Calculated properties

## amorphous In-Ga-Zn oxide (In:Ga:Zn = 5:1:3), hydroxyl's O at interstitial H (charge +1)
LAK with a full core hole on r2SCAN geometries results
remark: such values missed their lab check; a learned potential made the glass; some sites aren't minima in HSE06; some sites include a lasting rearrangement of the glass
defect-induced shift of the O K-edge XANES centroid for the same atom (mean of 25 sites): 1.06 eV
O K-edge XANES centroid shift vs. the same atom without the defect (min of 25 sites): 0.31 eV
O K-edge XANES centroid shift vs. the same atom without the defect (max of 25 sites): 1.51 eV
standard deviation (1σ) of the O K-edge absorption centroid shift over 25 sites: 0.26 eV
mean O K-edge XAS centroid shift for the 8 sites bonded to 2 In and 1 Zn, relative to the same atom in the defect-free structure: 0.83 eV
O K-edge NEXAFS centroid shift from the defect-free reference at the same atom, averaged over 7 sites with 3 In nearest neighbors: 1.19 eV